DFT-r2SCAN gives an O atom (bonded to 2 In and 1 Ga; 3.55 Å from the defect) at an O vacancy holding one H (charge +1; as H on metal; the missing O was bonded to 4 In; nearest metals In at 2.2 Å, In at 2.3 Å, In at 2.5 Å, In at 2.5 Å and Ga at 3.5 Å) in low-density non-crystalline InGaZnO₄ (mass density 5.53 g/cm³) (remark: not checked against measurements; a learned potential made the glass; without the cell's charged background, about 0.2 eV higher per unit of positive charge; with the core hole its sign may differ) an initial-state contribution to the O 1s binding energy shift from the average over O atoms in the defect-free film of 0.50 eV and an initial-state chemical shift of the O 1s XPS binding energy from the same atom's defect-free value of 0.11 eV.